Calculated properties

With DFT-PBE, we obtain for ruthenium oxide (RuO2) in I4_1/amd a D(E) averaged from about 0.2 eV below to about 0.2 eV above EF of 0.685 states/eV per atom and an energy difference ΔE with respect to the Pa-3 phase of 138.6 meV/atom.
With RPBE, we obtain for silicon carbide (SiC) in P3m1 (remark: doubtful: it includes the strain energy of another functional's geometry) an energy difference ΔE with respect to the P63mc phase of 1.07 meV/atom.